Computed values

crystal	symmetry	case	method	emission linewidth at room temperature for hole capture by the 0 charge state [eV]
wolframite-type gallium tantalate	P2/c	vacant O site, 4g (0.23, 0.11, 0.92)	r²SCAN with HSE06 band edges	0.76